First-principles data

Task: estimate the PBE+U result for Rb3Gd2Cl9 (space group P-3m1).
Answer: magnetic moment 1.00 μB per atom

Q: What does PBEsol give for ordered LaAl0.5In0.5Ge0.5Si0.5 (space group Imm2)?
A: The D(E) averaged from about 0.2 eV below to about 0.2 eV above E_F is 0.274 states/eV per atom.

Q: What does PBEsol give for In2GeSiO7 (space group Cm)?
A: The a is 6.600 Å, the b-axis length is 8.770 Å, the cell parameter along the c axis is 4.848 Å, the ρ is 5.352 g/cm³, the mean nearest-neighbour distance is 1.764 Å and the interaxial angle β in the conventional cell is 102.0 °.

Q: What does PET-MAD-S 1.6 (machine-learned potential) give for Co3PtGeSi3 (space group R3)?
A: The cell volume per atom is 11.9 Å³ per atom.

Task: estimate the PBE result for Y3AlO6 (space group Cm) ((001) in-plane biaxial strain of -2.4%).
Answer: CBM effective mass 0.47 mₑ

Q: What does RPBE give for Ga3PAs2 (space group P3m1)?
A: The CBM effective mass is 0.05 mₑ.

Q: What does SevenNet-0 (machine-learned potential) give for Li2TaSbO6 (space group R3)?
A: The lowest zone-center optical phonon frequency (negative if imaginary) is 166.7 cm-1.

Task: estimate the PBEsol result for Tl2MoO6 (space group P-31m) (same cell size and shape as In2MoO6).
Answer: lowest zone-center optical phonon frequency (negative if imaginary) -51.88 cm-1, relative permittivity ε_r (electronic contribution, averaged over directions) 8.816 and orientationally averaged refractive index in the long-wavelength limit 2.969

Task: estimate the r2SCAN+rVV10 result for BiVSe4 (space group P-6m2).
Answer: D(E) averaged from about 0.2 eV below to about 0.2 eV above E_F 0.433 states/eV per atom, degree of spin polarisation around E_F 21.81 % and largest on-site spin moment 1.269 μB

Task: estimate the HSE06@PBE result for Zn3TeO6 (space group R3) ((0001) in-plane biaxial strain of -1.2%).
Answer: calculated energy band gap 3.13 eV

Task: estimate the PET-OMAD-S (machine-learned potential) result for NiAs-type NiBi (space group P63/mmc) (-1% uniaxial strain along [0001]).
Answer: cell volume per atom 18.8 Å³ per atom

Task: estimate the LDA result for wurtzite GaP (space group P63mc).
Answer: C33 201.0 GPa and C44 45.31 GPa

Q: What does PBE give for TiSiC2 (space group P6_3mc) ((0001) in-plane biaxial strain of +1.5%) (remark: doubtful)?
A: The directionally averaged hole effective mass (harmonic mean) is 0.767 mₑ.

Task: estimate the PBE result for KLaSn2O6 (space group Amm2) (+2% biaxial strain in the (010) plane, other dimensions held).
Answer: mean nearest-neighbour distance 2.224 Å, minimum first-shell coordination distance d_min of K 2.897 Å and distance from K to its farthest first-shell neighbor 3.191 Å

Task: estimate the HSE06@PBE result for AlCl3 (space group C2/m) ((001) in-plane biaxial strain of -2.4%).
Answer: calculated E_g^dir 6.658 eV

Task: estimate the HSEsol result for RuPtGeSi (space group Pmn2_1).
Answer: calculated energy band gap 0.00 eV